Calculated properties

Task: estimate the LAK result for K4TaNb3N8 (space group P-4) (remark: doubtful: it includes the strain energy of another functional's geometry).
Answer: formation energy per atom -1.04 eV/atom

Q: What does DFT-PBEsol give for Pb4S3Te (space group Cmmm)?
A: The formation energy per atom is -0.47 eV/atom.